Calculated properties

monoclinic Ba₄SnSiO₈ [Pm, no. 6]; HSE06; computed band gap 4.86 eV
CrB-type YSi [Cmcm, no. 63], [010] axis strained uniaxially by -4.5%; r2SCAN; computed band gap 0.00 eV; vs measured: unstrained YSi (Cmcm): band gap = 0 eV (metallic, no gap)
Sr2ZrO3F2 [P4/nmm]; BLYP; computed band gap 3.81 eV
rhombohedral La₃Se₂SF₃ [R32, no. 155]; optPBE-vdW; computed band gap 1.54 eV
Sr3VPO8 [R3m]; HSE06; computed band gap 5.63 eV
zinc-blende ZnSe [F-43m], +2% biaxial strain in the (110) plane; PBEsol+D3; computed band gap 0.85 eV; vs measured: unstrained ZnSe (sphalerite, F-43m): band gap = 2.58 eV (at Γ)
monoclinic RbLiCdO₂ [C2/m, no. 12], (001) in-plane biaxial strain of +3%; r2SCAN-L; computed band gap 1.38 eV
rhombohedral Ga₅P₄Sb [R3m, no. 160], P = 3 GPa; HSE06; computed band gap 0.69 eV
cubic NbNi₂In [Fm3̄m, no. 225]; MN12-SX; computed band gap 0.00 eV
monoclinic La₂SnSe₄ [C2/m, no. 12]; HISS+SOC; computed band gap 1.72 eV
rhombohedral Na₂HfWO₆ [R3̄, no. 148]; HSE06; computed band gap 3.89 eV
FeRhCu4 [Amm2]; HISS; computed band gap 0.00 eV
BaCa2P2 [P-3m1], +1.5% uniaxial strain along [11-20]; r2SCAN; computed band gap 1.78 eV
MgCdGe2As4 [I-4], -1% uniaxial strain along [100]; HSE06; computed band gap 1.06 eV
orthorhombic CaMg₂CdO₄ [Cmmm, no. 65], (001) in-plane biaxial strain of -3%; LDA; computed band gap 2.24 eV
monoclinic La₃PSeS [C2, no. 5]; HSEsol; computed band gap 0.00 eV
tetragonal NbMoV₄ [I4̄m2, no. 119]; MS-PBEl; computed band gap 0.00 eV
orthorhombic Al₂STe₂ [Imm2, no. 44], using the Ga₂STe₂ cell parameters; HISS; computed band gap 3.52 eV
tetragonal Ga₂AlP₂As [I4̄m2, no. 119], P = 3 GPa; SCAN; computed band gap 1.71 eV
cubic YbNi₄Zn [F4̄3m, no. 216], using the YbNi₄Au cell parameters; LDA (remark: 4f levels left out); computed band gap 0.00 eV
tetragonal VPdNi₂Ge₂ [P4mm, no. 99], P = 5 GPa; LDA; computed band gap 0.00 eV
monoclinic In₂Ga₂S₅Se [C2, no. 5]; HSE06; computed band gap 0.98 eV
rhombohedral CsLaIn₂I₆ [R3, no. 146]; HSE03; computed band gap 2.80 eV
trigonal Al₃PSb₂ [P3m1, no. 156], [0001] axis strained uniaxially by -1.6%; HSE06; computed band gap 0.92 eV